First-principles data

Calculations on hexagonal V2MoTiN4 (P-6m2) with DFT-PBEsol yield a formation energy of -1.17 eV/atom.

Calculations on CaCuO2 (P21/m) (at 2 GPa) with DFT-PBEsol yield a density of states within about 0.2 eV of the Fermi level of 0.247 states/eV per atom.